(100) alpha-LiNbWO₆ surface, 3 O termination above LiNbW by r2SCAN → calculated surface electronic gap 2.87 eV
(0001) YCrSeO₆ surface (P3̄1c, trigonal), half a layer of CrSe termination above 3 O by r2SCAN+U → calculated surface electronic gap 1.27 eV
(0001) InGeSe₃ surface (P3̄1m, trigonal), 3 Se termination above Ge by r2SCAN+rVV10 → calculated surface electronic gap 1.03 eV
(130) Rb₂SnAs₂ surface (Ibam, orthorhombic), Rb termination above half a layer of As and As by r2SCAN+rVV10 → calculated surface electronic gap 1.21 eV
SrY2O4 (Pnma), (001) surface, ending in O over O and Sr by r2SCAN → calculated surface electronic gap 3.63 eV
BaCuSi4O10 (P4/ncc), (001) surface, ending in half a plane of Ba over CuO4 by r2SCAN → calculated surface electronic gap 1.85 eV
celestine (SrSO4) (Pnma), (100) surface, ending in O over S, 2 O and Sr by r2SCAN → calculated surface electronic gap 5.27 eV
Rb₂VO(P₂O₇) (P2₁2₁2₁, orthorhombic), (001) surface plane, O termination above O and O by r2SCAN+U → calculated surface electronic gap 2.66 eV
CsV3O6(SeO3)2 (P63), (10-10) surface, ending in O over half a plane of O, half a plane of O and CsVSe by r2SCAN → calculated surface electronic gap 1.30 eV
Sn2O(CN2) (Pccn), (100) surface, ending in half a plane of N over half a plane of C, Sn, half a plane of N and O by r2SCAN → calculated surface electronic gap 1.58 eV
(110) double perovskite Ba₂LuSbO₆ surface, 2 O termination above Ba₂LuSbO₂ by r2SCAN → calculated surface electronic gap 2.61 eV
LiIO3 (Pna21), (110) surface, ending in O over I and O by r2SCAN → calculated surface electronic gap 3.93 eV
(210) cubic perovskite KMnF₃ surface, half a layer of KF termination above MnF₂ by r2SCAN+U → calculated surface electronic gap 2.83 eV
LiCaSb (Pnma), (100) surface, ending in Ca over Li by r2SCAN → calculated surface electronic gap 0.77 eV
(101̄) K₄Mo₂O₆S₂·3H₂O surface (C2/c, monoclinic), K termination above S by r2SCAN → calculated surface electronic gap 3.39 eV
(001) SrSnS₂ surface (P2₁/c, monoclinic), S termination above Sn by r2SCAN+rVV10 → calculated surface electronic gap 1.17 eV
(001) K₂ReOCl₅ surface (Pnma, orthorhombic), Cl termination above O, Cl and Cl by r2SCAN+rVV10 → calculated surface electronic gap 0.86 eV
(010) ordered Sn₀.₅Ge₀.₅Te surface (Pm, monoclinic), half a layer of SnTe termination above GeTe by r2SCAN+rVV10 → calculated surface electronic gap 0.14 eV
Ba2YNbO6 (Fm-3m), (111) surface, ending in half a plane of Y over BaO3 by r2SCAN → calculated surface electronic gap 2.07 eV
(010) M-YTaO₄ surface (C2/c, monoclinic), 2 O termination above Y by r2SCAN → calculated surface electronic gap 4.65 eV
delafossite AgInO2 (R-3m), (01-12) surface, ending in O over AgIn by r2SCAN → calculated surface electronic gap 0.59 eV
(001) BaFe₂(P₂O₇)₂ surface (P1̄, triclinic), O termination above PO by r2SCAN+U → calculated surface electronic gap 1.83 eV
(110) cubic BAs surface (F4̄3m, cubic), BAs termination above BAs by r2SCAN → calculated surface electronic gap 0.48 eV
(100) AgBiF₄ surface (P4/mmm, tetragonal), half a layer of AgF₂ termination above BiF₂ by r2SCAN → calculated surface electronic gap 2.14 eV
(010) TmP₅ surface (P2₁/m, monoclinic), half a layer of TmP termination above P by r2SCAN (remark: 4f levels left out) → calculated surface electronic gap 0.17 eV
(101) Ag₂ZnSnS₄ surface (I4̄2m, tetragonal), half a layer of Zn termination above S by r2SCAN → calculated surface electronic gap 0.67 eV
(111) TiV₂O₄ surface (Fd3̄m, cubic), half a layer of V termination above 4 O by r2SCAN+U → calculated surface electronic gap 0.76 eV
KCuO2 (Cmcm), (100) surface, ending in KCuO2 over KCuO2 by r2SCAN → calculated surface electronic gap 0.69 eV
(101) LaCuOTe surface (P4/nmm, tetragonal), La termination above CuO by r2SCAN → calculated surface electronic gap 1.28 eV
(112̄0) Zn₂Sc₂O₅ surface (R3m, rhombohedral), Zn₂Sc₂O₅ termination above Zn₂Sc₂O₅ by r2SCAN → calculated surface electronic gap 3.04 eV
(11̄1) Ni₉O₁₀ surface (P1̄, triclinic), O termination above Ni, O, Ni, O and Ni by r2SCAN+U → calculated surface electronic gap 0.37 eV
(100) Hf₂Pd₂InSb surface (I4̄2d, tetragonal), half a layer of Pd termination above Hf₂InSb by r2SCAN → calculated surface electronic gap 0.00 eV